{"compound": "F diffusion along the Σ13 (431)[-111] symmetric tilt grain boundary in bcc W", "method": "DFT (PBEsol)", "remark": "the same calculation in r2SCAN missed its lab check", "F interstitial migration barrier along [1̄11] [eV]": 0.61, "F interstitial migration barrier along [25̄7] [eV]": 2.23}